formula, case, method, remark, result
unsupported 5-cation-layer ZrO₂ (111) slab cleaved from the monoclinic P21/c phase, H₂O coverage of 6 per 49 Å² on each side, r2SCAN+rVV10, not checked against measurements, "vertical distance from cation layer 1 to cation layer 2, counted from the surface and averaged over the upper and lower faces 2.841 angstrom; vertical distance from cation layer 2 to cation layer 3, counted from the surface and averaged over the upper and lower faces 2.850 angstrom"
freestanding (112)-oriented tetragonal HfO₂ (P42/nmc) thin film with a thickness of 5 cation layers, "Miller indices referred to a 3.6 × 3.6 × 5.2 Å cell, clean surface, symmetry-constrained", r2SCAN+rVV10, not checked against measurements; keeps its phase only while its symmetry is held, "vertical distance from cation layer 1 to cation layer 2, counted from the surface and averaged over the upper and lower faces 1.450 angstrom; vertical distance from cation layer 2 to cation layer 3, counted from the surface and averaged over the upper and lower faces 1.933 angstrom"
unsupported 6-cation-layer Hf₀.₅Zr₀.₅O₂ (010) slab cleaved from the monoclinic P21/c phase, "alternating planes of hafnium and zirconium, oxygen atoms added as peroxide, 1 on each face per 27 Å² cell", r2SCAN+rVV10, not checked against measurements, "vertical distance from cation layer 1 to cation layer 2, counted from the surface and averaged over the upper and lower faces 2.380 angstrom; vertical distance from cation layer 2 to cation layer 3, counted from the surface and averaged over the upper and lower faces 2.651 angstrom; vertical distance from cation layer 3 to cation layer 4, counted from the surface and averaged over the upper and lower faces 2.587 angstrom"